{"compound": "Sr2AgBi", "space_group": "Fm-3m", "method": "HSE06 hybrid DFT", "remark": "doubtful: the gap is so narrow that the bands may be crossed or inverted", "calculated smallest direct gap [eV]": 0.035}